With r²SCAN, we obtain for H as an interstitial at the interface of WSi2(110) on Si(001) (0.56×10¹⁴ per cm²) (remark: an idealized interface; this method failed its lab check) a solute segregation energy ΔE_seg referenced to a bulk-like site in Si of -1.89 eV, an energy to transfer the dopant from the WSi2 interior to the interface of -1.62 eV and a dopant-induced shift of the electron Schottky barrier of -0.01 eV.